DFT results

Within r2SCAN, ordered InP$_{0.8}$Sb$_{0.2}$ in #82 is found to have a mean atomic volume of 27 Å³/atom.

Within PET-MAD-S 1.6 (machine-learned potential), Ag2 Ba1 La1 Sb2 in #164 is found to have a Voigt–Reuss–Hill shear modulus of 24.56 GPa, a VRH-averaged elastic modulus E of 62.90 GPa, an elastic constant C$_{11}$ of 93.71 GPa, an elastic constant C$_{12}$ of 36.45 GPa, an elastic constant C$_{13}$ of 33.02 GPa and an elastic constant C$_{33}$ of 54.70 GPa.

Within r2SCAN+D3(BJ)-ATM, K2CdZrO4 in I-4 (on the lattice of K2CdTiO4) (remark: without LO-TO splitting) is found to have an ω$_{max}$(Γ) of 733 cm⁻¹.

Within LDA, Al2 Ni1 Rh1 in #225 is found to have a bulk modulus B$_0$ of 201 GPa.

Be2 Cl5 Cs1 in #5 was studied in HSE06, where its enthalpy of formation equals -1.7 eV atom⁻¹.

Within r2SCAN, Ge1 Hf1 O4 in #141 (remark: doubtful: two programs disagree under PBEsol) is found to have a birefringence Δn (n$_e$ − n$_o$) of 0.104.

Within r2SCAN, As1 Au1 K1 Rb1 in #11 (on the lattice of RbKAgAs) is found to have a mean nearest-neighbour (NN) spacing of 2.991 Å and a mean Au-site bond distance (CN = 2) of 2.519 Å.

Within HSE06, ordered Mg$_{0.25}$Cd$_{0.5}$Hg$_{0.25}$S in #121 (+1% biaxial strain in the (001) plane) is found to have a calculated energy band gap of 2.1 eV.